Compound	Space group	System	Functional	Remark	Result
the reaction Ir(MeCp)(cod)* + O* → Ir(MeCp)* + cyclo[CH(O)CH2CH2CHCHCH2CH2CH]* on Ir(100)	-	cod: 1,5-cyclooctadiene	RPBE//rev-vdW-DF2	this method puts whole depositions too far uphill	reaction energy (each species adsorbed separately) -2.05 eV
wurtzite AlN	P63mc	Ga on Al's site next to Hf on Al's site, charge 0, spin 1/2, about C1 symmetry, nucleus: Al with 4 N at 1.90 to 1.92 Å, 2.97 Å from the atom with the most spin	DFT-HSE06	the isotropic part lacks core polarization	principal ²⁷Al hyperfine value (smallest in size) 0.72 MHz; principal ²⁷Al hyperfine value (middle in size) 0.74 MHz; principal ²⁷Al hyperfine value (largest in size) 25.3 MHz
the reaction CH2N* → HCN* + H* on Si-terminated Mo3Si(110) precovered with 17.7 Si per nm²	-	1.35 nm² cell	harmonic transition-state theory on r²SCAN+rVV10//rev-vdW-DF2	the same calculation in rev-vdW-DF2 missed its lab check on clean surfaces' barriers; the surface itself rearranges; the layer rearranges into a lower form than its reference; the search may have missed a lower arrangement of the layer	log10 of the backward rate constant in s⁻¹ (300 °C, per site at unit coverages) 5.4
diamond cubic Si	Fd-3m, #227	Ir_Si defect, net magnetization 1 μB (q = 0), 0 μB (q = -1)	DFT-HSE06	such energies were too low in their lab check	vertical photoionization energy (electron release from charge -1) 0.35 eV; vertical emission energy if radiative (hole capture at charge -1) 0.79 eV; vertical photoionization energy (hole release from charge 0) 1.10 eV
bare Ge(100) slab with p(2×2) dimer buckling	-	C atom (bonded to H and 2 C; one of 4 alike) of intact adsorbed benzene, adsorbed at an areal density of 0.78/nm²	HSE06 ΔSCF on r²SCAN+rVV10 geometries	not checked against measurements	core-level C 1s binding-energy shift (relative to C bonded to H and 2 C in gaseous C6H6) -1.57 eV
decomposition of adsorbed BHN(C(CH3)(NCH3))(CH3) to adsorbed N,N'-dimethylacetamidinate and adsorbed BH over Co(0001)	-	Me-amd: N,N'-dimethylacetamidinate	rev-vdW-DF2	-	B-N distance in the transition state (breaking bond) 2.03 Å; magnitude of the transition state's imaginary frequency (rigid slab) 214 cm-1; net Bader charge on the adsorbate in the transition state -0.45 e; zero-point correction to the forward barrier -0.03 eV
fluorinated monoclinic HfO2(-111), with 18.3 F per nm²	-	ligand transfer F* + PCl3 → Cl* + PFCl2, which hands Cl to a top Hf atom (originally bonded to 5 F and 3 O), 1.31 nm² cell	r²SCAN+rVV10	not checked against measurements; the starting site has a lower form; the surface is metastable, as it has a lower form	adsorption energy before reaction (negative if bound) -0.56 eV; reaction energy (from the separated reactants to the adsorbed products, before desorption) 0.14 eV; reaction energy (from the separated reactants to the separated products, in the surface's lowest form found) 0.12 eV
loss of one H atom from adsorbed PH2 to the Co/Si-terminated CoSi2(110) surface, leaving PH* and H*	-	-	optB88-vdW//rev-vdW-DF2	not checked against measurements	reaction energy (each species adsorbed separately) 0.05 eV
interstitial H near the interface of Hf0.5Zr0.5O2/SiO2 on Si(001)	-	depth 2.1 Å in the amorphous SiO2, from interface 2 (the first interface between SiO2 and Hf0.5Zr0.5O2), 1 O neighbours in charge state +1, 1 Hf in charge state -1	DFT-HSE06	one site in one model; shallow levels aren't counted	stable charge with the Fermi level at the VBM of Si 1 e; stable charge with the Fermi level at the CBM of Si -1 e
gaseous InC7H16N in the saturated vapor over solid In2(C5H10N)2(Me)4 (C5H10N has SMILES [NH-]C1CCCC1)	-	molecular crystal, space group P21, hypothetical packing copied from the Al analogue	r²SCAN-D4//rev-vdW-DF2	the same calculation in rev-vdW-DF2 missed its lab check on differences between like compounds; melting and decomposition are ignored; this method overstates metal-organics' vapor pressures, on average over tenfold; the real compound may be bridged, and far less volatile	mole fraction (at the temperature where the vapor pressure is 1 Torr) 5.3e-09
zircon-type HfSiO4	-	Ru_Si defect	DFT-HSE06	-	distance from the Ru atom to its nearest neighbour, O (charge +2) 1.74 Å; displacement of the Ru atom from the lattice site (charge +2) 0.00 Å; distance from the Ru atom to its nearest neighbour, O (charge +1) 1.77 Å; displacement of the Ru atom from the lattice site (charge +1) 0.01 Å; distance from the Ru atom to its nearest neighbour, O (charge -1) 1.87 Å; displacement of the Ru atom from the lattice site (charge -1) 0.01 Å
wurtzite GaN	-	Be_Ga-Mn_Ga associate, charge -1, spin 2, about Cs symmetry, nucleus: Mn with 4 N at 1.92 to 2.04 Å, part of the defect and with the most spin	DD-PBE0 on HSE06 geometries	not checked against measurements	quadrupole coupling eQVzz/h of ⁵⁵Mn 74.8 MHz
O-adsorbed Nb(110) (θ = 19.6 O/nm², initially adsorbate-free surface)	-	0.92 nm² supercell	r²SCAN+rVV10	a rebuilt layer, which a real surface needn't reach	mean Bader charge before the modification (surface Nb bonded to 1 O of the added atoms) 0.10 e; mean Bader charge after the modification (surface Nb bonded to 1 O of the added atoms) 0.42 e; mean length of the intact back bonds to Nb before the modification (surface Nb bonded to 1 O of the added atoms) 2.835 Å; mean length of the intact back bonds to Nb after the modification (surface Nb bonded to 1 O of the added atoms) 2.929 Å
SiHI2 adsorbate on the Si-terminated (011) surface of PtSi (axis setting b < a < c) precovered with 17.7 Pt atoms per nm²	-	supercell area of 1.58 nm²	r²SCAN+rVV10//rev-vdW-DF2	the same calculation in rev-vdW-DF2 missed its lab check on clean surfaces; a pose with a barely broken bond is lower; an adsorbed state may be short-lived	formation energy (against HI(g), SiH4(g) and H2(g)) -3.75 eV; change in adsorption energy from the clean surface (positive if weaker) -0.90 eV
monoclinic ZrO2	P21/c	As on Zr's site, net spin 1 μB at charge 0 and 0 μB at charge -1	HISS	one charge is never the lowest (negative U); such values missed their lab check	emission width at 0 K (electron capture at charge 0) 0.68 eV
the aqueous cleavage of the Mo-O bond of MoO2(OH)-OMoO2OH (a cluster model of MoO3) by H3PO4	-	no further explicit waters, etchant at 1 mol/L, an alternative to the lowest path found, a path on which the metal first binds the new group	ωB97M-V/SMD//B3LYP-D4	this method missed its lab check; the metal has fewer neighbors than in many solids, so may react far more easily than its film; the metal may hold too few waters; ωB97M-V's barriers on metals are below measured ones; forms with a further bridge, which can be much lower, were left out	Gibbs energy barrier at 25 °C (largest rise from the reactants or any minimum reached first) 37.3 kJ/mol